DFT results

| Compound | Case | Theory | Remark | Cl(adsorbate)-Al(surface) bond distance [Å] | Height z (z = 0 at the top heavy atom of the adsorbate-free surface) [Å] |
|---|---|---|---|---|---|
| adsorbate-free Al(111) | Cl atom (bonded to Al of the surface) of the adsorbed product of the step BCl3 → BCl2* + Cl*, coverage 0.91 per nm² | r2SCAN+rVV10 | the product may have lower forms | 2.19 | 2.5 |